First-principles data

r2SCAN meta-GGA run on tetragonal Ba2LuO4 (I4/mmm), (103) surface plane, top layer half a layer of O, then Ba finished: half the trace of the surface stress tensor (tensile positive) = 0.1 N/m
r2SCAN meta-GGA run on Sr2Hf3O8 (C2/m), (100) surface, ending in Sr over 4 O finished: half the trace of the surface stress tensor (tensile positive) = -0.7 N/m
r2SCAN meta-GGA run on tetragonal Ca5MgIn4 (P4/mmm), (110) surface plane, top layer Ca5MgIn4, then Ca5MgIn4 finished: half the trace of the surface stress tensor (tensile positive) = 0.8 N/m
r2SCAN meta-GGA run on Sc8CoNi2 (C2/m), (100) surface, ending in half a plane of Co over Sc finished: half the trace of the surface stress tensor (tensile positive) = 1.6 N/m
r2SCAN+rVV10 run on tetragonal In2AlSb3 (I-4m2), (100) surface plane, top layer In2AlSb3, then In2AlSb3 finished: half the trace of the surface stress tensor (tensile positive) = 0.5 N/m
r2SCAN meta-GGA run on orthorhombic TiPtSi (Pnma), (210) surface plane, top layer Si, then Ti finished: half the trace of the surface stress tensor (tensile positive) = 2.7 N/m
r2SCAN+rVV10 run on tetragonal Sr4CaTe5 (I4/mmm), (112) surface plane, top layer SrTe, then SrTe and CaTe finished: half the trace of the surface stress tensor (tensile positive) = 0.4 N/m
r2SCAN meta-GGA run on hexagonal YAgSn (P63mc), (10-10) surface plane, top layer AgSn, then 2 Y finished: half the trace of the surface stress tensor (tensile positive) = 1.2 N/m
r2SCAN meta-GGA run on rhombohedral ScTa4C5 (R-3m), (0001) surface plane, top layer half a layer of Sc, then C finished: half the trace of the surface stress tensor (tensile positive) = 0.6 N/m
r2SCAN meta-GGA run on Zr2Te (Pnma), (001) surface, ending in half a plane of Zr over Te finished: half the trace of the surface stress tensor (tensile positive) = 1.4 N/m
r2SCAN meta-GGA run on orthorhombic VAu2 (Immm), (011) surface plane, top layer half a layer of V, then Au finished: half the trace of the surface stress tensor (tensile positive) = 0.3 N/m
r2SCAN meta-GGA run on orthorhombic Zr3GaO (Cmcm), (100) surface plane, top layer Zr3GaO, then Zr3GaO finished: half the trace of the surface stress tensor (tensile positive) = 1.4 N/m
r2SCAN meta-GGA run on CdZn3O4 (Pmn21), (110) surface, ending in CdO over ZnO finished: half the trace of the surface stress tensor (tensile positive) = -0.5 N/m
r2SCAN meta-GGA run on Nd2CuO4-type La2PdO4, (001) surface plane, top layer half a layer of PdO2, then La finished: half the trace of the surface stress tensor (tensile positive) = 0.4 N/m
r2SCAN meta-GGA run on Ca2Pd2Sb (C2/c), (001) surface, ending in half a plane of Sb over Ca finished: half the trace of the surface stress tensor (tensile positive) = 0.9 N/m
r2SCAN meta-GGA run on orthorhombic MnS2 (Pnnm), (100) surface plane, top layer S, then Mn finished: half the trace of the surface stress tensor (tensile positive) = 1.2 N/m